## AcCuTeO6 [P312], neutral Ac_i center, 27-atom simulation cell
r²SCAN results
maximum local spin moment: 0.675 Bohr magnetons

## Cu-Au-Sn compound CuAuSn [F-43m], (110) slab, 6.4 Å thick
r²SCAN+SOC results
surface energy per unit area: 0.8 J/m²

## Sr-Au-Zn compound SrAu5Zn [I-4m2], (100) slab, 7.1 Å thick
r²SCAN+SOC results
vacuum work function: 4.5 eV

## (010)-oriented Hf2ZrCoCu2Al3 surface [Amm2], 22.3 Å thick
r²SCAN results
N(E) within ~0.2 eV of EF: 0.628 states/eV per atom

## W-Ag compound W5Ag2 [C2/m], (110) slab, 13.1 Å thick
HISS results
calculated E_gap: 0.0 eV

## (001)-oriented Cu2ZrSSeTe surface [C2/m], 21.1 Å thick
r²SCAN+rVV10 results
IP: 4.4 eV

## barium indium phosphide (BaInP) [Pnma], Se_P center, 1/8 substitution
LDA results
remark: doubtful: it includes the strain energy of another functional's geometry
energy of substitution: -0.8 eV

## Zr-Pd-Ni-Sn compound ZrPdNiSn [F-43m], (110) slab, 9.1 Å thick
r²SCAN results
N(E) within ~0.2 eV of EF: 0.660 states/eV per atom